{"formula": "Hg segregated at the Σ5 (210)[001] symmetric tilt grain boundary in fcc Al", "case": "1 solute atom per 0.89 nm²", "xc": "RPBE", "remark": "the same calculation in r2SCAN missed its lab check", "E_seg at the most favorable segregation site, relative to a substitutional site in bulk Al (negative if bound) [eV]": -0.52}